With r²SCAN, we obtain for a Zn atom (bonded to 4 O; 2.50 Å from the defect) at an O vacancy (charge +2; the missing O was bonded to 2 In and 2 Zn; nearest metals In at 2.4 Å, In at 2.4 Å, Zn at 2.5 Å, Zn at 2.5 Å and Zn at 2.8 Å) in amorphous indium-zinc oxide (1:2 In:Zn) (remark: not checked against measurements; a learned potential made the glass; includes a lasting rearrangement of the glass; without the cell's charged background, about 0.2 eV higher per unit of positive charge; with the core hole its sign may differ) an initial-state Zn 1s binding-energy shift (relative to its element's mean in the defect-free film) of 0.34 eV and an initial-state Zn 1s binding-energy shift (relative to the same atom without the defect) of 0.26 eV.